Q: What does r2SCAN + spin-orbit coupling give for hole transport in tetragonal Ag2BeGeSe4 in #82 (remark: The undoped crystal's own electrons and holes change the coefficient by 10 μV/K or more up to 10¹⁸ per cm³ at 900 K, and the second set's often at heavier doping and lower temperature too. Those values hang on the gap, and on giving electrons and holes the same relaxation time. r2SCAN usually makes a gap too narrow. HSE06 gives these bands a gap of 1.63 eV)?
A: The thermoelectric power at 300 K and a carrier density of 1e+18 cm⁻³ is 479 μV K⁻¹, the thermoelectric power at 300 K and a carrier density of 1e+19 cm⁻³ is 292 μV K⁻¹, the thermoelectric power at 300 K and a carrier density of 1e+20 cm⁻³ is 163 μV K⁻¹ and the thermoelectric power at 300 K and a carrier density of 1e+21 cm⁻³ is 98 μV K⁻¹.

Q: What does r2SCAN + spin-orbit coupling give for holes in La2MgPdO6 in P21/c?
A: The thermoelectric power at 300 K and a carrier density of 1e+18 cm⁻³ is 680 μV K⁻¹, the thermoelectric power at 300 K and a carrier density of 1e+19 cm⁻³ is 482 μV K⁻¹, the thermoelectric power at 300 K and a carrier density of 1e+20 cm⁻³ is 292 μV K⁻¹ and the thermoelectric power at 300 K and a carrier density of 1e+21 cm⁻³ is 133 μV K⁻¹.

Q: What does HSE06 + spin-orbit coupling give for holes in Rb2PbCr2O8 in R-3m (remark: The holes are so heavy that they may hop rather than move in bands, which the calculation assumes)?
A: The thermoelectric power at 300 K and a carrier density of 1e+18 cm⁻³ is 776 μV K⁻¹, the thermoelectric power at 300 K and a carrier density of 1e+19 cm⁻³ is 578 μV K⁻¹, the thermoelectric power at 300 K and a carrier density of 1e+20 cm⁻³ is 380 μV K⁻¹ and the thermoelectric power at 300 K and a carrier density of 1e+21 cm⁻³ is 180 μV K⁻¹.

Task: estimate the HSE06 + spin-orbit coupling result for n-type carriers in rhombohedral LaAl(BO3)2 in #148.
Answer: thermoelectric power at 300 K and a carrier density of 1e+18 cm⁻³ -720 μV K⁻¹, thermoelectric power at 300 K and a carrier density of 1e+19 cm⁻³ -522 μV K⁻¹, thermoelectric power at 300 K and a carrier density of 1e+20 cm⁻³ -327 μV K⁻¹ and thermoelectric power at 300 K and a carrier density of 1e+21 cm⁻³ -150 μV K⁻¹